{"formula": "monoclinic HfO2(-111) with a hydroxylated surface of 2.3 μ1-OH and 2.3 bridging OH per nm², in which 0.8 OH per nm² were replaced by Br", "case": "recoil ejection of Br from the surface, outermost Br atom with 3 Br-Hf bonds to the surface, 5.641 eV recoil along the outward surface normal, 1.31 nm² cell, 0 K, single trajectory", "xc": "r²SCAN molecular dynamics", "rise of the Br (at 14.8 fs) [Å]": 0.54, "rise of the Br (at 29.8 fs) [Å]": 1.05, "rise of the Br (at 44.8 fs) [Å]": 1.53, "rise of the Br (at 61.3 fs) [Å]": 2.02, "rise of the Br (at 79.3 fs) [Å]": 2.53}